YScRhPt [P4mm, #99], (110)-oriented surface, 4.7 Å thin film by LDA (remark: doubtful: it includes the strain energy of another functional's geometry) => surface energy σ 1.39 J m⁻²
W3Te4 [R-3], (0001) surface, 7.8 Å film by HSE06 (remark: doubtful: it includes the strain energy of another functional's geometry) => surface energy σ 0.70 J m⁻²
ordered InCl0.25I0.75 [Cmmm, #65], neutral Cl vacancy, 32 atoms per supercell by HSE06 (remark: doubtful: the cell's symmetry or starting geometry may have kept it from a lower structure) => computed largest spacing between adjacent energy levels near the Fermi level 1.410 eV, computed energy of the lowest unoccupied state relative to the highest occupied state 0.000 eV
AgCdInS3 [Cm], (010) surface, 8.1 Å film by r2SCAN => CBM depth below vacuum 4.34 eV
Pd5PtGe8 [P2/m, #10] by PBEsol => volume per atom 17.2 A^3/atom
Cu2SiTe3 [Imm2, #44] by PBEsol => density of states within about 0.2 eV of the Fermi energy 0.131 states/eV per atom
BaGa [I4/mmm, #139], (100)-oriented surface, 3.7 Å thin film by r2SCAN => E_vac − E_F 3.41 eV
BaSrAg2Sb2 [P-3m1, #164], As atom occupying a Sb lattice site, on 1 of 8 sublattice sites by PBEsol0 => computed largest spacing between adjacent energy levels near the Fermi level 1.064 eV, computed energy of the lowest unoccupied state relative to the highest occupied state 1.064 eV
Rb2HgGeSe4 [I-42m, #121], (001)-oriented surface, 10.4 Å thin film by r²SCAN+D3(BJ)+SOC (remark: doubtful: it includes the strain energy of another functional's geometry) => surface energy σ 0.74 J m⁻²
TaTi3C4 [Cmmm], neutral C interstitial, 32-atom cell, from the pure elements by MACE-MPA-0 (machine-learned potential) => defect formation enthalpy ΔH_f 3.82 eV
Mg2Au9 [C2/m, #12], (001)-oriented surface, 18.7 Å thin film by HSE06 => density of states within about 0.2 eV of the Fermi energy 0.232 states/eV per atom
YUBi2 [P4/mmm] by PBEsol+SOC => net magnetic moment μ 0.56 μ_B/atom